DFT results

formula, symmetry, case, functional, remark, result
Mn3Co, Fm-3m, -, DFT (PBEsol), doubtful, θD from the mean sound velocity 511.0 K
Ti3Ga2N, P4132, "C substituting for N, 1 in 4", DFT (PBEsol), -, substitutional energy 2.31 eV
cubic MgO2, -, "Ti_{Mg} center, 1 out of 16", DFT (PBEsol), -, substitutional energy 0.37 eV
La3In2Ga2, C2/m, -, optPBE-vdW, -, "near-Fermi-level density of states (DOS, window half-width ≈ 0.2 eV) 0.840 states/eV per atom"